Simulation summary

## GaIn3AlN5 (space group R3m, rhombohedral), uniaxial strain ε = -1.5% along [11-20]
HSE06 results
⟨ε_⊥⟩: 0.417 %

## V6Ru7 (space group R-3m, rhombohedral), uniaxial strain ε = +0.75% along [0001]
r2SCAN results
⟨ε_⊥⟩: -0.273 %

## Tl4SnSe8 (space group R3m), -2.25% uniaxial strain along [0001]
r2SCAN results
⟨ε_⊥⟩: 0.692 %

## Ni2In3 (space group P-3m1), +1.2% uniaxial strain along [0001]
r2SCAN results
⟨ε_⊥⟩: -0.295 %

## Cd2ZnS2Te (space group P3m1, trigonal), uniaxial strain ε = +1.5% along [1-100]
r2SCAN results
⟨ε_⊥⟩: -0.488 %

## Mn3FeAl4 (space group P4/mmm, tetragonal), uniaxial strain ε = -4.5% along [001]
PBEsol results
⟨ε_⊥⟩: 1.952 %

## NiPtO4 (space group P-3m1, trigonal), uniaxial strain ε = -2% along [0001]
r2SCAN+rVV10 results
⟨ε_⊥⟩: 0.175 %

## V3Pd2Pt (space group P4/mmm, tetragonal), uniaxial strain ε = +2.4% along [110]
r2SCAN results
⟨ε_⊥⟩: -0.870 %